Calculated properties

With r2SCAN, we obtain for Si: the Si(001) surface with 2 Cl and 1 Si added, structure 09d2d5 a net change in energy since the start of -0.14 eV. With PBEsol, we obtain for SiO2: α-quartz with 2 O removed, structure 6dbd7c a net change in energy since the start of 0.28 eV. Calculations on HfO2: polar orthorhombic HfO2 with 1 C and 1 La added, and 1 Hf and 2 O removed, in charge state +1, structure d11b7b with PBEsol yield a net change in energy since the start of -0.07 eV. Calculations on Al2O3: α-Al2O3 with 1 F and 2 O added, in charge state −1, structure ee9418 with PBEsol yield a net change in energy since the start of -0.40 eV.